alpha-quartz SiO2 [P3_221], As–H complex (As_Si–H_i), charge +1, spin 1/2, about C1 symmetry, nucleus: Si with 4 O at 1.60 to 1.65 Å, 3.19 Å from the atom with the most spin / PBEsol on HSE06 geometries (remark: this charge is never the stable one) / integrated spin magnetization in the atom's Voronoi volume 0.006 electrons
adsorbate-free monoclinic HfO2(001) surface, ordered monolayer of the phosphonic acid C8H19O3P (R-PO(OH)2 → RPO3H* + H*, R = octyl, H* on a surface anion), 2-molecule cell, 2.53 molecules/nm² / BEEF-vdW on rev-vdW-DF2 geometries (remark: not checked against measurements; protons moved, so the layer isn't quite the equation's product; includes a rearrangement of the surface) / monolayer formation energy per molecule from the uncoated substrate and the vapor (negative values favorable) -3.29 eV